{"formula": "polar Pca2₁ Hf₀.₅Zr₀.₅O₂ containing Mg on 6.25% of cation sites together with compensating O-site vacancies on 3.12% of O sites", "case": "in-plane lattice fixed to the polar phase's (111) plane at 0% biaxial strain, most stable orientation of this phase, one Hf₁₅Zr₁₅Mg₂O₆₂ special quasirandom structure", "xc": "r2SCAN+rVV10", "effective coordination number of O": 3.4, "mean bond length of O [Å]": 2.129}
{"formula": "zinc blende Zn₀.₆₇Mg₀.₃₃O doped with Y on 12.5% of cation sites, charge-compensated by cation vacancies on 6.25% of cation sites", "case": "unstressed, disorder represented by a single Zn₂₃Mg₁₆Y₆O₄₈ quasirandom cell", "xc": "r2SCAN+rVV10", "effective coordination number of O": 3.6, "mean bond length of O [Å]": 1.985}
{"formula": "gadolinium- and fluorine-doped tetragonal Hf₀.₅Zr₀.₅O₂ (space group P42/nmc) with Gd on 12.5% of the cation sites and F on 6.25% of the anion sites", "case": "unstressed, disorder represented by a single Hf₁₄Zr₁₄Gd₄O₆₀F₄ quasirandom cell", "xc": "r2SCAN+rVV10", "effective coordination number of O": 3.4, "mean bond length of O [Å]": 2.162, "effective coordination number of F": 2.6, "mean bond length of F [Å]": 2.209}
{"formula": "titanium-doped Hf₀.₅Zr₀.₅O₂ in the polar Pca2_1 phase, Ti on 12.5% of cation sites", "case": "(111) film, εxx = εyy = +2%, single SQS cell (Hf₁₄Zr₁₄Ti₄O₆₄)", "xc": "r2SCAN+rVV10", "effective coordination number of O": 3.2, "mean bond length of O [Å]": 2.110}
{"formula": "polar Pca2₁ Hf₀.₅Zr₀.₅O₂ containing Be on 3.12% of cation sites together with compensating O-site vacancies on 1.56% of O sites", "case": "in-plane lattice fixed to the polar phase's (111) plane at +2% biaxial strain, most stable orientation of this phase, one Zr₁₆Hf₁₅BeO₆₃ special quasirandom structure", "xc": "r2SCAN+rVV10", "effective coordination number of O": 3.2, "mean bond length of O [Å]": 2.114}
{"formula": "monoclinic (P21/c) HfO2 with Si on 6.25% of the cation sites and Sn on 6.25% of the cation sites", "case": "stress-free, one quasi-random Hf28Si2Sn2O64 cell", "xc": "r2SCAN+rVV10", "effective coordination number of O": 3.1, "mean bond length of O [Å]": 2.073}
{"formula": "polar Pca2₁ Hf₀.₅Zr₀.₅O₂ containing Ca on 6.25% of cation sites together with compensating O-site vacancies on 3.12% of O sites", "case": "in-plane lattice fixed to the polar phase's (001) plane at +2% biaxial strain, most stable orientation of this phase, one Hf₁₅Zr₁₅Ca₂O₆₂ special quasirandom structure", "xc": "r2SCAN+rVV10", "effective coordination number of O": 3.3, "mean bond length of O [Å]": 2.142}
{"formula": "antipolar Pbca-Hf₀.₅Zr₀.₅O₂ with 6.25% of the host cations replaced by strontium and 3.12% of the oxygen sites left vacant to compensate", "case": "in-plane lattice fixed to the polar phase's (111) plane at 0% biaxial strain, most stable orientation of this phase, one Hf₁₅Zr₁₅Sr₂O₆₂ special quasirandom structure", "xc": "r2SCAN+rVV10", "effective coordination number of O": 3.3, "mean bond length of O [Å]": 2.136}